Vacancy-mediated silicon diffusion on the boron sublattice in zinc-blende BAs (-2 charge state) was studied in HSE06, where its migration energy (Em) for three-dimensional transport equals 3.80 eV and its highest transition state energy for dopant hopping equals 1.77 eV.
Within r²SCAN+rVV10 with HSE06 band edges, interstitial antimony in cubic GaAl3Sb4 (P-43m, no. 215) is found to have a (+1/0) donor level above the valence band of 0.70 eV, a (+1/0) donor level below the conduction band of 0.42 eV, a (0/−1) acceptor level above the valence band of 0.73 eV and a (0/−1) acceptor level below the conduction band of 0.40 eV.